First-principles data

compound  case  functional  remark  energy change on dissociation at 0 K [eV]
gas-phase dissociation CoCp(CO)(thf)⁺ → CoCp(thf)⁺ + CO  thf: tetrahydrofuran  ωB97M-V//ωB97X-D3(BJ)  not checked against measurements  0.91
the gas-phase dissociation Ni(allyl)(hfac)⁺ (rearranged) → Ni(allyl) + hfac⁺ (rearranged)  hfac: hexafluoroacetylacetonato  ωB97M-V//ωB97X-D3(BJ)  not checked against measurements  6.56
gas-phase dissociation WCl4(OiPr)2⁻ → WCl3(OiPr)2 + Cl⁻  -  ωB97M-V//ωB97X-D3(BJ)  not checked against measurements; far from the other functionals  2.43
gas-phase dissociation GeMe3(dmp)⁺ (rearranged) → GeMe2(dmp) + CH3⁺  dmp: 3-dimethylaminopropyl  ωB97M-V//ωB97X-D3(BJ)  not checked against measurements  5.90
gas-phase dissociation TaCl2(NMe2)⁺ → TaCl2 + NMe2⁺ (rearranged)  -  ωB97M-V//ωB97X-D3(BJ)  not checked against measurements; a ground state's spin is unsure  3.30
gas-phase dissociation MnEt(CO)4⁺ → MnEt(CO)3 + CO⁺  -  ωB97M-V//ωB97X-D3(BJ)  not checked against measurements; far from the other functionals; the double hybrid and the other functionals disagree  8.11
gas-phase dissociation WCl5(NEt2)⁻ → WCl4(NEt2)⁻ + Cl  -  ωB97M-V//ωB97X-D3(BJ)  not checked against measurements; far from the other functionals  2.85
the gas-phase dissociation Cr(CO)4(N2)⁺ → Cr(CO)3(N2) + CO⁺  -  ωB97M-V//ωB97X-D3(BJ)  not checked against measurements; far from the other functionals; the double hybrid and the other functionals disagree; a ground state's spin is unsure  8.79
gas-phase dissociation ScH(NMe2)2⁺ → Sc(NMe2)2⁺ + H  -  ωB97M-V//ωB97X-D3(BJ)  not checked against measurements  1.11
gas-phase dissociation Mg(OH)(dmap)⁻ → Mg(OH) + dmap⁻  dmap: 1-dimethylamino-2-propoxo  ωB97M-V//ωB97X-D3(BJ)  not checked against measurements; the ion is at best metastable; a dipole-bound anion wouldn't show in this basis  2.87
the gas-phase dissociation MgCpCl⁻ → MgCl⁻ + Cp  -  ωB97M-V//ωB97X-D3(BJ)  not checked against measurements  2.22
gas-phase dissociation Co(iPr-amd)2⁻ → Co(iPr-amd) + iPr-amd⁻  iPr-amd: N,N'-diisopropylacetamidinato  ωB97M-V//ωB97X-D3(BJ)  not checked against measurements; the double hybrid and the other functionals disagree; the ion is at best metastable  2.23